Calculated properties

crystal	space group	system	method	remark	result
Ru grain-boundary diffusion in fcc Rh along the Σ5 (310)[001] symmetric tilt boundary	-	-	r²SCAN	this method missed its lab check	substitutional Ru energy relative to the most stable Ru site there 0.00 eV; relative energy of the substitutional Ru–vacancy pair on Rh sites, referenced to the most stable Ru state there 1.42 eV; Ru interstitial(cy) energy relative to the Ru ground-state configuration there 1.14 eV
clean Ge(100)-p(2×2) surface with asymmetric dimers	-	C atom (bonded to H, 2 C and Hf; one of 5 alike) of intact adsorbed HfCp(NMe2)3, coverage 0.78 per nm²	r²SCAN ΔSCF on r²SCAN+rVV10 geometries	its lab check passed, but had no case like this; partly dissociated, with a bond stretched by over 18%; less sure, as electrons probably drifted into a level that the hole pulls down	binding energy E_b of the carbon 1s level with respect to the vacuum level of the surface without adsorbates (calibrated to one measured line) 290.14 eV
amorphous SiO2 with 4.1 F/nm²	-	etch step (*O)SiF3 + F(g) → *O• + SiF4(g) (F• breaking the last Si-O back bond, from the Si side; once the site has reacted with 1 HF), at a site where one Si atom starts bonded to F at 1.56, F at 1.56, F at 1.57, O at 1.60 Å, 1.45 nm² cell	transition-state theory on HSE06-D3(BJ)//r²SCAN+rVV10 with a ωB97M-V cluster correction	r2SCAN+rVV10 missed its lab check on barriers; one patch of a glass that a learned potential made; one site of one small amorphous model; semilocal DFT tends to lower or remove radicals' barriers; the surface is metastable, as it has a lower form	log10 of the rate in s⁻¹ at which a free site reacts over the barrier with the gas at 1 Torr, 25 °C 3.4; log10 of the rate in s⁻¹ at which a free site reacts over the barrier with the gas at 1 Torr, 250 °C 3.7; log10 of the rate in s⁻¹ at which a free site reacts over the barrier with the gas at 1 Torr, 600 °C 4.0
clean (100) surface of TiN	-	one impact of a neutral 25 eV H atom, incident along the normal, aimed at a point 0.1 Å from the highest Ti atom, on a line that passes 0.10 Å from Ti 0.2 Å below the top and 0.10 Å from N 2.2 Å below the top, slab at 0 K	r²SCAN molecular dynamics	the pseudopotentials make the closest collision's repulsion too high; one trajectory, not a mean; leaves out the loss to the electrons, which may be larger	max. H depth relative to the highest host atom (positive below, negative above) -0.53 Å; closest-approach distance r_min of the projectile to any nitrogen atom 2.03 Å; closest-approach distance r_min of the projectile to any titanium atom 0.72 Å; peak recoil kinetic energy of any single Ti atom in the slab 1.60 eV; peak recoil kinetic energy of any single N atom in the slab 0.16 eV
a-Ga-Zn-O (cation ratio Ga:Zn = 1:2)	-	Zn atom (bonded to 4 O; 2.57 Å from the defect) at interstitial H (charge -1; as a hydroxyl; nearest metals Zn at 2.3 Å, Zn at 2.4 Å, Zn at 2.6 Å, Zn at 2.7 Å and Ga at 3.0 Å)	LAK on r²SCAN geometries	such values missed their lab check; a learned potential made the glass; metals trap two of the electrons, and in HSE06 such forms are almost never as stable as charge +1; includes a lasting rearrangement of the glass; the sign means little, as η is near 1	C_Q (e²qQ/h) of ⁶⁷Zn 30.4 MHz
ZnF on Pt(111)	-	-	rev-vdW-DF2	-	net QTAIM charge on the adsorbate 0.24 e; ΔΦ upon adsorption (1 adsorbate per 1.29 nm²) 0.69 eV; ω_max of the adsorbate (harmonic) 630 cm^-1
reactant complex of the gas-phase protolysis Nb(N(CH3)2)5 + CH3CH(CH3)OH → Nb(CH3CH(CH3)O)(N(CH3)2)4 + HN(CH3)2	-	singlet	r²SCAN-D4//ωB97X-D3(BJ)	not checked against measurements	enthalpy relative to the separated reactants at 298 K -27.1 kJ/mol
4H-SiC	-	B_{C}-Be_{Si} associate, in its lowest form at each charge	HSE06	not checked against measurements	ΔE_form at ε_vol = -1.5% (hydrostatic), q = -2, E_F at VBM 87 meV; ΔE_form at ε_vol = +1.5% (hydrostatic), q = -2, E_F at VBM -92 meV; strain-induced shift in formation energy under -2% in-plane biaxial strain on (001), q = -2, E_F = E_VBM -18 meV; strain-induced shift in formation energy under +2% in-plane biaxial strain on (001), q = -2, E_F = E_VBM -401 meV; change in defect formation energy at -1% strain under uniaxial stress along [100] for charge state -2, most favorable orientation, Fermi level at the VBM -121 meV; change in defect formation energy at +1% strain under uniaxial stress along [100] for charge state -2, most favorable orientation, Fermi level at the VBM -139 meV
Cr_i in a-SiN:H ([H] = 20 at.%)	-	charge 0, mean over cells' lowest sites	PBEsol on r²SCAN geometries	not checked against measurements; the glass is a bond-switching model; the guest binds to a flaw of the glass in some cells	E_sol vs. bulk Cr 1.59 eV; solution energy relative to an isolated Cr atom -3.15 eV
Si2 V1	P6_222	freestanding 1.07 nm (10-11) film, 23 atomic layers, both faces Si-terminated and cut 0.60 Å above the next Si layer, 300 K, current along [1-210], by projection on atomic spheres	r²SCAN	magnetic here, unlike the bulk, perhaps spuriously; functionals differ widely on its moments	fraction of the ballistic conductance carried by layer 13 from the top (V/Si) 9.3 %; fraction of the ballistic conductance carried by layer 14 from the top (Si) 0.4 %; fraction of the ballistic conductance carried by layer 15 from the top (Si) 0.5 %; fraction of the ballistic conductance carried by layer 16 from the top (Si) 0.6 %; fraction of the ballistic conductance carried by layer 17 from the top (Si) 0.5 %; fraction of the ballistic conductance carried by layer 18 from the top (V/Si) 12.4 %
gaseous Co(CO)	-	name: carbonylcobalt	binary-encounter-Bethe (BEB) theory on G0W0 levels//ωB97X-D3(BJ)	not checked against measurements; spin-contaminated	maximum total ionisation cross section by electron impact 8.08 Å²; electron energy at the ionization cross section maximum 98 eV
adsorbed CHCHCH on the Ni-terminated δ-phase Ni2Si(100) slab (lattice parameters b < a < c) with a preadsorbed Si coverage of 15.3 nm⁻²	-	1.05 nm² cell	RPBE//rev-vdW-DF2	the same calculation in rev-vdW-DF2 missed its lab check on clean surfaces	formation energy referenced to gas-phase CH4 and H2 3.96 eV; weakening of adsorption relative to the clean surface (positive if weaker) -0.21 eV